DFT results

1. Ge3C in C2/m, +1% biaxial strain in the (010) plane: r2SCAN atomic volume 17.1 Å³ per atom
2. ZrSiO4 in Cmmm: PET-OMAD-S (machine-learned potential) incompressibility 244 GPa; vs measured: ZrSiO4 (zircon, I41/amd): bulk modulus 227 GPa (single crystal, linear P-V fit, static compression XRD)
3. cubic SrTiO3 in Pm-3m, -0.5% biaxial strain in the (001) plane: PBE theoretical bandgap energy 1.80 eV; vs measured: unstrained SrTiO3 (cubic perovskite, Pm-3m): band gap 3.25 eV
4. MoSn2 in P6222: PBEsol elastic constant C33 276.4 GPa, elastic constant C44 74.13 GPa, Poisson's ratio ν_H in the Hill approximation 0.257, longitudinal wave speed c_L in a polycrystal 5.045 km s⁻¹, S-wave velocity of the polycrystalline material 2.887 km s⁻¹, elastic Debye temperature θ_D 357.1 K
5. Ta2Cu in P4/mmm: PBE (remark: without LO-TO splitting) highest phonon wavenumber at q = 0 (without LO–TO splitting) 232 cm⁻¹
6. Na2MnSi2O6 in Fdd2: r2SCAN net magnetic moment μ 0.45 Bohr magnetons per atom
7. Al5P4As in R3m: GFN1-xTB (tight binding) G_VRH 35.98 GPa, Hill-averaged Young's modulus 91.99 GPa, elastic constant C11 125.1 GPa, elastic constant C12 45.26 GPa, elastic constant C13 36.97 GPa, elastic constant C33 133.6 GPa
8. Ni2GeSi in Pmm2, under uniaxial strain of +1.6% in the [100] direction: PET-OMat-S (machine-learned potential) atomic volume 12.4 Å³ per atom